Calculated properties

3C-SiC (F-43m), Cr on C's site, charge +1, 3 unpaired electrons, Cr relaxed off the site, like an interstitial beside a vacancy, no free-carrier scattering; r2SCAN + T-matrix and Boltzmann transport (remark: this method missed its lab check on dopants that give free carriers; the defect's scattering is probably a little low; leaves out scattering by the defect's spin or reorientation; may not be converged in the phonon mesh); k_L (300 K, defect conc. 1e17 cm⁻³): 502 W m⁻¹ K⁻¹; 300 K lattice thermal conductivity at a defect density of 1E18 cm-3: 479 W m⁻¹ K⁻¹; 300 K lattice thermal conductivity at a defect density of 1E19 cm-3: 364 W m⁻¹ K⁻¹; κ_L at 300 K with 1 × 10²⁰ defects/cm³: 184 W m⁻¹ K⁻¹
ZB gallium(III) arsenide, W_Ga, defect conc. 1E20/cm3, q = +1, 2 unpaired e⁻, excl. free-carrier scattering; HSE06 (partly with r2SCAN force constants) + T-matrix and Boltzmann transport (remark: the same calculation in r2SCAN missed its lab check on dopants that give free carriers; leaves out scattering by the defect's spin or reorientation); κ_L (300 K, defect mass perturbation only): 28.5 W m⁻¹ K⁻¹
C (Fd-3m), O on C's site, charge +2, no free-carrier scattering, 1e20 defects/cm³; HSE06 (partly with r2SCAN force constants) + T-matrix and Boltzmann transport (remark: the same calculation in r2SCAN missed its lab check on dopants that give free carriers; from a small supercell, whose images affect the defect strongly); lattice thermal conductivity κ_L at 300 K for a boundary mean free path of 20 nm: 68.1 W m⁻¹ K⁻¹; lattice thermal conductivity κ_L at 300 K for a boundary mean free path of 100 nm: 201 W m⁻¹ K⁻¹; lattice thermal conductivity κ_L at 300 K for a boundary mean free path of 1000 nm: 431 W m⁻¹ K⁻¹
β-silicon nitride, vanadium replacing silicon, q = -1, S = 2/2, without phonon–carrier scattering, orientational average; r2SCAN + T-matrix and Boltzmann transport (remark: this method missed its lab check on dopants that give free carriers; the defect's scattering is probably a little low; leaves out scattering by the defect's spin or reorientation; this method makes the pure crystal's conductivity far too high); k_L (300 K, defect conc. 1e17 cm⁻³): 204 W m⁻¹ K⁻¹; 300 K lattice thermal conductivity at a defect density of 1E18 cm-3: 199 W m⁻¹ K⁻¹; 300 K lattice thermal conductivity at a defect density of 1E19 cm-3: 163 W m⁻¹ K⁻¹; κ_L at 300 K with 1 × 10²⁰ defects/cm³: 84.3 W m⁻¹ K⁻¹; lattice thermal conductivity at 300 K for a defect concentration of 1 × 10²¹ cm⁻³: 33.1 W m⁻¹ K⁻¹
zinc-blende AlAs (F-43m), S on As's site, charge +1, no free-carrier scattering; HSE06 (partly with r2SCAN force constants) + T-matrix and Boltzmann transport (remark: the same calculation in r2SCAN missed its lab check on dopants that give free carriers; the defect's scattering is probably a little low); k_L (300 K, defect conc. 1e17 cm⁻³): 100 W m⁻¹ K⁻¹; 300 K lattice thermal conductivity at a defect density of 1E18 cm-3: 99.0 W m⁻¹ K⁻¹; 300 K lattice thermal conductivity at a defect density of 1E19 cm-3: 91.2 W m⁻¹ K⁻¹; κ_L at 300 K with 1 × 10²⁰ defects/cm³: 61.8 W m⁻¹ K⁻¹; lattice thermal conductivity at 300 K for a defect concentration of 1 × 10²¹ cm⁻³: 26.9 W m⁻¹ K⁻¹
α-Al2O3 (R-3c), Sb on Al's site, charge -2, Sb relaxed off the site, no free-carrier scattering, 1e20 defects/cm³, averaged over directions; PBEsol (partly with r2SCAN force constants) + T-matrix and Boltzmann transport (remark: the same calculation in r2SCAN missed its lab check on dopants that give free carriers; the defect's scattering is probably a little low; may not be converged in the phonon mesh; the change in the bonds probably reaches beyond the atoms calculated); lattice thermal conductivity κ_L at 300 K for a boundary mean free path of 20 nm: 9.07 W m⁻¹ K⁻¹; lattice thermal conductivity κ_L at 300 K for a boundary mean free path of 100 nm: 13.1 W m⁻¹ K⁻¹; lattice thermal conductivity κ_L at 300 K for a boundary mean free path of 1000 nm: 18.3 W m⁻¹ K⁻¹
MgO (Fm-3m), As on Mg's site, charge +1, no free-carrier scattering, 1e20 defects/cm³; PBEsol (partly with r2SCAN force constants) + T-matrix and Boltzmann transport (remark: the same calculation in r2SCAN missed its lab check on dopants that give free carriers; the defect's scattering is probably a little low); lattice thermal conductivity κ_L at 300 K for a boundary mean free path of 20 nm: 17.0 W m⁻¹ K⁻¹; lattice thermal conductivity κ_L at 300 K for a boundary mean free path of 100 nm: 26.3 W m⁻¹ K⁻¹; lattice thermal conductivity κ_L at 300 K for a boundary mean free path of 1000 nm: 34.8 W m⁻¹ K⁻¹
wurtzite aluminum nitride (P6_3mc), Re_Al, neutral defects, 1 × 10²⁰ cm⁻³, directionally averaged; PBEsol (partly with r2SCAN force constants) + T-matrix and Boltzmann transport (remark: the same calculation in r2SCAN missed its lab check); κ_L (300 K, defect mass perturbation only): 112 W m⁻¹ K⁻¹; κ_lat at 300 K with the defect modeled as a pure force-constant perturbation: 181 W m⁻¹ K⁻¹
ZnInGaO4 (indium gallium zinc oxide) (R3m), Na_Ga, ordered host, defect charge -2, defect density 1E20/cm³, carrier scattering of phonons omitted, direction-averaged; PBEsol (partly with r2SCAN force constants) + T-matrix and Boltzmann transport (remark: the same calculation in r2SCAN missed its lab check on dopants that give free carriers; the defect's scattering is probably a little low; the real, disordered material conducts heat much less well); κ_lat at 300 K with the defect modeled as a pure force-constant perturbation: 19.1 W m⁻¹ K⁻¹
wurtzite beryllia (P6_3mc), C_Be, q = -4, C relaxed into a vacancy–C_i-like complex, phonon–electron scattering omitted, n_def = 1 × 10^20 cm^-3, directional avg.; r2SCAN + T-matrix and Boltzmann transport (remark: this method missed its lab check on dopants that give free carriers; the defect's scattering is probably a little low); lattice thermal conductivity κ_L at 300 K for a boundary mean free path of 20 nm: 30.5 W m⁻¹ K⁻¹; lattice thermal conductivity κ_L at 300 K for a boundary mean free path of 100 nm: 50.3 W m⁻¹ K⁻¹; lattice thermal conductivity κ_L at 300 K for a boundary mean free path of 1000 nm: 70.9 W m⁻¹ K⁻¹
diamond cubic silicon (Fd-3m), Zn_Si, neutral charge state, spin magnetic moment 2 μ_B; r2SCAN + T-matrix and Boltzmann transport (remark: this method missed its lab check; leaves out scattering by the defect's spin or reorientation; rough, as its electronic state depends on the k-points; sensitive to a small gap between the defect's levels); k_L (300 K, defect conc. 1e17 cm⁻³): 164 W m⁻¹ K⁻¹; 300 K lattice thermal conductivity at a defect density of 1E18 cm-3: 158 W m⁻¹ K⁻¹; 300 K lattice thermal conductivity at a defect density of 1E19 cm-3: 130 W m⁻¹ K⁻¹; κ_L at 300 K with 1 × 10²⁰ defects/cm³: 70.2 W m⁻¹ K⁻¹
diamond-cubic germanium (Fd-3m), Ga_Ge, q = -1, n_def = 1 × 10²⁰ cm⁻³, no scattering by free carriers; r2SCAN + T-matrix and Boltzmann transport (remark: this method missed its lab check on dopants that give free carriers); κ_L (300 K, defect mass perturbation only): 60.3 W m⁻¹ K⁻¹; κ_lat at 300 K with the defect modeled as a pure force-constant perturbation: 56.7 W m⁻¹ K⁻¹
wurtzite GaN (P63mc), In on Ga's site, neutral, 1e20 defects/cm³; HSE06 (partly with r2SCAN force constants) + T-matrix and Boltzmann transport (remark: the same calculation in r2SCAN missed its lab check); lattice thermal conductivity perpendicular to the c axis at 300 K: 152 W m⁻¹ K⁻¹; lattice contribution to the thermal conductivity in the c direction at 300 K: 148 W m⁻¹ K⁻¹
m-zirconium dioxide, B_Zr, q = -1, B relaxed into a vacancy–B_i-like complex, phonon–electron scattering omitted, n_def = 1 × 10^20 cm^-3, directional avg.; HSE06 (partly with r2SCAN force constants) + T-matrix and Boltzmann transport (remark: the same calculation in r2SCAN missed its lab check on dopants that give free carriers; the defect's scattering is probably a little low; the host's anharmonic force constants fit less well than usual); κ_lat at 300 K with the defect modeled as a pure force-constant perturbation: 8.46 W m⁻¹ K⁻¹
zinc-blende InP (F-43m), Nb on In's site, neutral, 2 unpaired electrons; PBEsol (partly with r2SCAN force constants) + T-matrix and Boltzmann transport (remark: the same calculation in r2SCAN missed its lab check; leaves out scattering by the defect's spin or reorientation; from a small supercell, whose images affect the defect strongly); k_L (300 K, defect conc. 1e17 cm⁻³): 51.1 W m⁻¹ K⁻¹; 300 K lattice thermal conductivity at a defect density of 1E18 cm-3: 50.6 W m⁻¹ K⁻¹; 300 K lattice thermal conductivity at a defect density of 1E19 cm-3: 46.2 W m⁻¹ K⁻¹; κ_L at 300 K with 1 × 10²⁰ defects/cm³: 29.7 W m⁻¹ K⁻¹; lattice thermal conductivity at 300 K for a defect concentration of 1 × 10²¹ cm⁻³: 14.3 W m⁻¹ K⁻¹